Simulation summary

1. BaSrPb2Br8 (P-1): r2SCAN+rVV10 cell volume per atom 37.0 Å3/atom
2. WNb2VC4 (Pmm2): SevenNet-l3i5 (machine-learned potential) min. optical phonon freq. at Γ (imag. as negative) 125.9 cm-1
3. ordered Mg0.25Cd0.75S (P-43m), under biaxial strain of -1.6% in the (001) plane: DFT (r2SCAN) cell volume per atom 24.4 Å3/atom
4. PbHg3Te4 (P-43m): PET-MAD-S 1.6+D3(BJ) (machine-learned potential) (remark: without LO-TO splitting) highest optical phonon frequency at Γ 126 cm-1
5. BSe (R-3m), +0.8% biaxial strain in the (0001) plane: r2SCAN+D3(BJ) cell volume per atom 16.4 Å3/atom
6. GaAl2As3 (I-4m2): PET-MAD-S 1.6+D3(BJ) (machine-learned potential) cell volume per atom 22.5 Å3/atom
7. TaTiMo2P4 (Pmm2): r2SCAN+SOC ΔE_f -0.91 eV per atom
8. LiZnGe (F-43m): hybrid DFT (HSE06) (remark: without LO-TO splitting) highest optical phonon frequency at Γ 436 cm-1
9. Na3Ca3P2Sb (P-62m), on the lattice of Na3Sr3P2Sb: mBEEF calculated E_g 1.21 eV
10. tetragonal Ag2CdI4 (I-42m), under biaxial strain of -2.4% in the (100) plane: PET-OMat-S (machine-learned potential) (remark: without LO-TO splitting) highest optical phonon frequency at Γ 137 cm-1
11. CaAl2S4 (R-3m): r2SCAN+D3(BJ) ΔE_f -1.60 eV per atom
12. NiAgCu3 (Imm2): DFT (r2SCAN) (remark: without LO-TO splitting) highest optical phonon frequency at Γ 259 cm-1
13. Mg3Zn3S4Se2 (P3m1), keeping the Cd3Zn3S4Se2 lattice: DFT (r2SCAN) calculated direct band gap 2.116 eV
14. MgSeO4 (Pmn21): BLYP conduction-band effective mass 0.52 m_0
15. RbLaF4 (P4/mmm): WC (remark: doubtful) reciprocal of the direction-averaged inverse hole effective mass 2.790 m_0
16. CsAgPtF6 (P312): r2SCAN-L ΔE_f -1.81 eV per atom